1. WVO4 [P2_1/c], moments aligned ferromagnetically: r2SCAN meta-GGA mean density of states in a window of roughly ±0.4 eV centred on EF 0.332 states/eV per atom, electron spin polarization in an energy window around EF 51.83 %, maximum site-projected spin moment 1.975 μB
2. HfNbTi2O8 [P422]: DFT-LDA (remark: doubtful) mean density of states in a window of roughly ±0.4 eV centred on EF 0.349 states/eV per atom, electron spin polarization in an energy window around EF 49.43 %
3. orthorhombic dinickel germanide: DFT (PBE) mean density of states in a window of roughly ±0.4 eV centred on EF 0.493 states/eV per atom
4. Ni6AuCu2Sn3 [Immm], -1% biaxial strain in the (100) plane: DFT (PBEsol) mean density of states in a window of roughly ±0.4 eV centred on EF 0.535 states/eV per atom, E_strained − E_unstrained 2.170 meV/atom, average of the two in-plane principal stresses (tension taken as positive) -2.608 GPa
5. cobalt ferrite [Fd-3m]: DFT (PBE) mean density of states in a window of roughly ±0.4 eV centred on EF 0.764 states/eV per atom, electron spin polarization in an energy window around EF -95.25 %, maximum site-projected spin moment 2.263 μB
6. TaSiCSn [P3m1]: DFT (PBEsol) mean density of states in a window of roughly ±0.4 eV centred on EF 0.708 states/eV per atom
7. Mn4Ir3RhSi4 [Pm], -2.4% axial strain in the [010] direction: DFT (PBEsol) mean density of states in a window of roughly ±0.4 eV centred on EF 0.530 states/eV per atom, electron spin polarization in an energy window around EF -16.79 %, maximum site-projected spin moment 3.339 μB
8. ZrTaWC3 [P-3m1]: AM05 mean density of states in a window of roughly ±0.4 eV centred on EF 0.325 states/eV per atom
9. Ni [Fm-3m], spins alternating (111) planes: DFT (PBE) (remark: doubtful: the average over energy may be far from the value at the Fermi level itself, and can even change the other way) mean density of states in a window of roughly ±0.4 eV centred on EF 2.096 states/eV per atom
10. Ti6AlSiC4 [P-6m2], 4 GPa: optB88-vdW mean density of states in a window of roughly ±0.4 eV centred on EF 0.311 states/eV per atom
11. TiV2NbO8 [Cmm2]: DFT (PBE) mean density of states in a window of roughly ±0.4 eV centred on EF 0.374 states/eV per atom, electron spin polarization in an energy window around EF 88.02 %, maximum site-projected spin moment 1.071 μB
12. Ta2Nb2ZrWN6 [P-6]: DFT (PBE) mean density of states in a window of roughly ±0.4 eV centred on EF 0.134 states/eV per atom
13. HfVO4 [Pc], ε_biax = +1.5% in the (010) plane: DFT (PBE) mean density of states in a window of roughly ±0.4 eV centred on EF 0.302 states/eV per atom, electron spin polarization in an energy window around EF 99.36 %, maximum site-projected spin moment 1.153 μB
14. TaNb2C3 [C2/c]: PW91 mean density of states in a window of roughly ±0.4 eV centred on EF 0.359 states/eV per atom
15. HfZrTi2S8 [Pmm2]: AM05 (remark: doubtful: the average over energy may be far from the value at the Fermi level itself, and can even change the other way) mean density of states in a window of roughly ±0.4 eV centred on EF 0.183 states/eV per atom
16. InB5N3P3 [P-6m2]: rev-vdW-DF2 (remark: doubtful) mean density of states in a window of roughly ±0.4 eV centred on EF 0.069 states/eV per atom